La3Pd4Zn4 [Immm] by r2SCAN+rVV10 => E_form -0.71 eV/atom
Mg2CdSeS2 [Cmc21] by r2SCAN+rVV10 => E_form -1.32 eV/atom
AgHg2InS4 [No. 121] by r2SCAN => E_form -0.39 eV/atom
SmAuIn [No. 189] by r2SCAN => E_form -0.87 eV/atom
Sr2RhZn [No. 11] by r2SCAN => E_form -0.34 eV/atom
Ti11ReB24 [No. 166] by r2SCAN => E_form -1.02 eV/atom
CaRhSb [No. 62] by r2SCAN+rVV10 => E_form -0.90 eV/atom
CuHg2GaSe4 [I-42m] by r2SCAN+rVV10 => E_form -0.38 eV/atom